β-Si3N4(0001) with 6.0 NH2 and 6.0 NH per nm², band of the scissor of NH2 bonded to Hf and Si (mixed with the scissor of NH2 bonded to Hf; 3 modes per cell) at the reacting site after the step N-HfCl2(NH2)* + NH3 → N-HfCl(NH2)2* + HCl (earlier: HfCl4 binds at N-H and loses Cl as HCl, then NH3 replaces the grafted group's Cl with NH2, releasing HCl), 1.5 nm² cell by r²SCAN+rVV10 (remark: such values missed their lab check in r2SCAN+rVV10; the product may have lower forms) → intensity-weighted average harmonic wavenumber 1573 cm^-1, harmonic freq. (deuterated, H → D) 1167 cm^-1